DFT results

## A15 Mo$_3$Ir, (210) surface plane
r2SCAN results
surface energy σ: 3.0 J m-2

## Ac$_2$Pd$_6$Si [#99], (001) surface plane
r2SCAN results
surface energy σ: 1.0 J m-2

## HgCd2F6 [P-6], (10-12) surface
r²SCAN+rVV10 results
surface energy σ: 0.8 J m-2

## LaRu$_2$SbN [#63], (111) surface plane
r2SCAN results
surface energy σ: 1.4 J m-2

## cinnabar mercury telluride, (10$\bar{1}$0) surface plane
r²SCAN+rVV10 results
surface energy σ: 0.3 J m-2

## Ag$_{23}$CuS$_8$Br$_8$ [#8], (001) surface plane
r2SCAN results
remark: may be polar
surface energy σ: 0.3 J m-2

## La$_5$Th$_3$Ge$_6$ [#1], (001) surface plane
r2SCAN results
surface energy σ: 1.1 J m-2

## CdSc$_2$Te$_4$ [#227], (311) surface plane
r²SCAN+rVV10 results
surface energy σ: 0.6 J m-2

## BiP$_9$ [#4], (051) surface plane
r2SCAN results
surface energy σ: 0.1 J m-2

## (100)-oriented MnH₄P₂O₆ surface [C2/c]
r²SCAN+U+rVV10 results
surface energy σ: 0.1 J m-2

## LuY$_9$Co$_8$Al$_6$ [#6], (102) surface plane
r2SCAN results
surface energy σ: 1.1 J m-2

## Sr3SnO [P63/mmc], (20-21) surface
r2SCAN results
surface energy σ: 0.8 J m-2

## CuCdBeAlTe4 [I-4], (101) surface
r²SCAN+rVV10 results
surface energy σ: 0.6 J m-2

## Zr3Ga2N2 [R-3m], (10-17) surface
r2SCAN results
surface energy σ: 1.0 J m-2

## germanium disulfide [#217], (111) surface plane
r²SCAN+rVV10 results
surface energy σ: 0.4 J m-2

## MnFe2B [Pnma], (210) surface
r2SCAN results
surface energy σ: 2.7 J m-2

## Na$_2$TaNbTe$_4$ [#59], (011) surface plane
r²SCAN+rVV10 results
surface energy σ: 0.6 J m-2

## CaHf$_{15}$O$_{31}$ [#1], (001) surface plane
r2SCAN results
surface energy σ: 1.3 J m-2

## MgHfAs$_2$ [#156], (0001) surface plane
r2SCAN results
surface energy σ: 0.9 J m-2

## Li3La3W2O12 [Ia-3d], (100) surface
r2SCAN results
surface energy σ: 1.2 J m-2

## Pd$_2$ZnSi [#4], (101) surface plane
r2SCAN results
surface energy σ: 1.3 J m-2

## PdAlO$_4$ [#65], (010) surface plane
r2SCAN results
surface energy σ: 0.7 J m-2

## HfZrN$_2$ [#194], (10$\bar{1}$0) surface plane
r2SCAN results
surface energy σ: 2.2 J m-2

## Al$_3$VO$_6$ [#155], (0001) surface plane
r²SCAN+U results
surface energy σ: 1.7 J m-2

## Pt$_7$ZnGa$_4$ [#99], (112) surface plane
r2SCAN results
surface energy σ: 1.1 J m-2

## titanium diantimonide [#58], (110) surface plane
r²SCAN+rVV10 results
surface energy σ: 1.0 J m-2

## TiV$_2$Tc$_2$ [#123], (215) surface plane
r2SCAN results
surface energy σ: 3.1 J m-2

## ScNbFeAl$_3$ [#8], (20$\bar{1}$) surface plane
r2SCAN results
surface energy σ: 1.7 J m-2

## Li$_3$VSe$_4$ [#121], (103) surface plane
r2SCAN results
remark: may be polar
surface energy σ: 0.2 J m-2

## Ho8Ga15Sb [P-6m2], (10-11) surface
r2SCAN results
surface energy σ: 1.0 J m-2

## ThPd$_5$Cd$_2$ [#123], (114) surface plane
RPBE results
surface energy σ: 0.9 J m-2

## ThTc3B2 [P6/mmm], (21-30) surface
r2SCAN results
surface energy σ: 2.2 J m-2